Calculated properties

r2SCAN predicts that Cs2SrTi2O6 [I4/mmm] has an atomic volume of 17 A^3/atom.

r2SCAN gives TiCuSi [P6̄2m, hexagonal] an atomic volume of 14 A^3/atom.

r2SCAN predicts that Hf₈N [P3̄m1, trigonal] has an atomic volume of 20 A^3/atom.

HSE06+D3 predicts that Rb2(NO2)Br [Pmc21] has an atomic volume of 23 A^3/atom.

r2SCAN predicts that Ca3MgCdO5 [I4mm] has an atomic volume of 13 A^3/atom.

r2SCAN gives Rb2CaMgH6 [P4/mmm] an atomic volume of 16 A^3/atom.

r2SCAN+rVV10 gives ordered In₀.₅Ga₀.₅S [Pmn2₁, orthorhombic] an atomic volume of 22 A^3/atom.

r2SCAN+U+rVV10 predicts that Co₃Si₄O₁₀Cl₂ [C2/m, monoclinic] has an atomic volume of 12 A^3/atom.